First-principles data

- Eu1 Pb2 S3 (P-3m1): r2SCAN+rVV10 magnetization M 1.17 μB/atom
- Ir3 Rh1 (Cmmm): DFT (r2SCAN) Rh 4d PDOS at EF (states/eV/Rh atom) 1.00, Ir 5d PDOS at EF (states/eV/Ir atom) 0.89
- Mg1 O6 Ti2 V1 (R3): hybrid DFT (HSE06) max abs(m) in V atomic spheres 2.04 μB
- HoIrGe2 (Immm): DFT (r2SCAN) plasma frequency ωp 3.31 eV, root-mean-square Fermi velocity 5.36 ×10⁵ m/s, ρ0 × λ 25.7 ×10⁻¹⁶ Ω m², lowest plasma frequency ωp 2.36 eV, ωp,max 4.61 eV, resistivity × MFP along the best axis 13.4 ×10⁻¹⁶ Ω m²